AgPTe2 [R-3m] by r2SCAN+rVV10 => magnetic moment 0.00 μB/atom
Ga(NH3)2F3 [C2/m] by hybrid DFT (HSE06) => calculated least direct gap 7.44 eV
hafnium monosilicide [Cmcm] by DFT (r2SCAN) => formation energy -0.85 eV/atom [measured: HfSi (Pnma): formation enthalpy -142.26 kJ/mol, or -0.73719 eV/atom]
MnP-type NiSi [Pnma] by DFT (r2SCAN) => magnetic moment 0.00 μB/atom